Simulation summary

substitutional Sb at the Si of a dangling bond backed by two N and one O, close to the interface between a Si₄O₅N₂ overlayer and Si(001), 4.1 angstroms inside the Si₄O₅N₂ (amorphous) from interface 1 | r2SCAN (remark: one site in one model; shallow levels aren't counted) | stable charge across the gap of Si 0.00 e
F-terminated bixbyite In₂O₃(111) (3.4 F nm⁻²), reaction In(tfac)* + 2 F* → In vacancy + InF2(tfac)(g) (tfac = trifluoroacetylacetonate) at a top In atom (originally bonded to 3 O and 3 F), 1.78 nm² surface cell | r2SCAN+rVV10 (remark: not checked against measurements; a state may be metastable) | desorption energy of the etch product 6.07 eV
wurtzite GaN in P63mc, Be on Ga's site next to S on N's site, charge 0, Cs symmetry, local vibrational mode: the 3rd highest of 5, mostly of atoms other than the defect's Be, in a phonon gap | PBEsol at r2SCAN's lattice (remark: its lab check passed, but had no case like this) | harmonic wavenumber 394 cm-1
AlN, Nᵢ-Sc_Al pair, charge +2, spin 1/2, about Cs symmetry, nucleus: Al with 4 N at 1.83 to 1.93 Å, 1.93 Å from the atom with the most spin, mean of 2 alike | HSE06 | quadrupole coupling eQVzz/h of ²⁷Al 19.3 MHz | field-gradient asymmetry η 0.20 | net spin on the atom (in its Voronoi cell) 0.029 electrons | net s spin on the atom (in its PAW sphere) 0.003 electrons | net p spin on the atom (in its PAW sphere) 0.015 electrons | net d spin on the atom (in its PAW sphere) 0.007 electrons
a regular Ga atom (as a self-trapping site) near the interface of amorphous SiO2 on amorphous InGaZnO4, 2.0 Å into the amorphous InGaZnO4 from interface 1, at a site bonded to 4 O | r2SCAN (remark: one site in one model; shallow levels aren't counted) | stable charge across the gap of amorphous InGaZnO4 0.00 e
amorphous In-Ga-Zn oxide (In:Ga:Zn = 1:4:1), Ga atom (bonded to 4 O at 1.83 to 1.90 Å), defect-free, quenched sample 8 | r2SCAN (remark: such values missed their lab check; a learned potential made the glass) | quadrupole coupling C_Q of ⁷¹Ga 11.8 MHz | field-gradient asymmetry η 0.77
substitutional chlorine impurity (Cl_O) in amorphous In-Ga-Zn-O of composition In:Ga:Zn = 1:2:1, site: O, original bonds: O–Ga 1.84 Å, O–Ga 1.87 Å, O–Zn 2.33 Å | HISS (remark: a learned potential made the glass; not checked against measurements; one site in one model) | Fermi level, counted upwards from the conduction band minimum, at which the ion takes two electrons and parts into a neutral O vacancy and a distant ion (charge +1) 0.36 eV
the reaction (Cp)* → CHCHCHCHCH* on Al/Ru-terminated RuAl(110) | RPBE//rev-vdW-DF2 (remark: not checked against measurements) | reaction energy (each species adsorbed separately) 0.42 eV